Simulation summary

Task: estimate the PET-OMat-S (machine-learned potential) result for HfMoSn2S8 (C2/m, monoclinic).
Answer: E_form -0.67 eV/atom

Q: What does PBEsol give for Ca2AuO2Br (R-3m, rhombohedral)?
A: The lowest Γ-point phonon frequency excluding acoustic modes (imaginary reported as negative) is 70.66 cm⁻¹, the average ε∞ is 4.402, the mean long-wavelength refractive index is 2.098 and the birefringence (ne − no) is -0.050.

Q: What does HISS give for FeCo3Pd2 (P2/m, monoclinic) (remark: doubtful: the cell isn't fully relaxed)?
A: The volume per atom is 13.8 Å^3/atom.

Task: estimate the PET-OMAD-S (machine-learned potential) result for Cu2IrMg (P4/mmm).
Answer: bulk modulus K 151 GPa

Task: estimate the EAM (force field) result for L21 Co2FeAl (uniaxially strained by -0.75% along [111]).
Answer: lowest Γ-point phonon frequency excluding acoustic modes (imaginary reported as negative) 194.1 cm⁻¹

Task: estimate the HISS result for TlBr2I (P63/mmc, hexagonal).
Answer: calculated minimum direct band gap 3.206 eV and directional harmonic mean hole mass ⟨1/mh*⟩⁻¹ 1.556 m0

Q: What does BEEF-vdW give for CaRuSn (P4/nmm, tetragonal)?
A: The volume per atom is 24.4 Å^3/atom.

Task: estimate the LAK result for MgTaNi2 (P4/mmm, tetragonal).
Answer: volume per atom 15.3 Å^3/atom

Q: What does PBEsol give for MoInO4 (Cmmm, orthorhombic)?
A: The bulk modulus K is 198 GPa.

Q: What does HSE06 give for Rb2Na2MgZn3As4 (Fmm2, orthorhombic)?
A: The volume per atom is 25.6 Å^3/atom.

Task: estimate the r2SCAN result for YIn2AlN4 (I-4, tetragonal) (remark: without LO-TO splitting).
Answer: highest-frequency Γ mode without LO–TO splitting 646 cm⁻¹

Q: What does HSE06 give for V6IrAu (Pm-3, cubic) (remark: without LO-TO splitting)?
A: The highest-frequency Γ mode without LO–TO splitting is 294 cm⁻¹.

Q: What does HSE06 give for YTiNi4Ga2 (P-6m2)?
A: The E_form is -0.54 eV/atom.

Q: What does r2SCAN give for Mn3Si2Al (Cmmm) (on the lattice of Mn3Ga2Al)?
A: The lowest Γ-point phonon frequency excluding acoustic modes (imaginary reported as negative) is 166.1 cm⁻¹.

Task: estimate the HSE06 result for ZrRh2Ag (P4/mmm) (remark: without LO-TO splitting).
Answer: highest-frequency Γ mode without LO–TO splitting 212 cm⁻¹

Q: What does HSE06+BSE give for CaO2 (Immm, orthorhombic)?
A: The binding energy of the lowest zero-momentum exciton is 2.142 eV.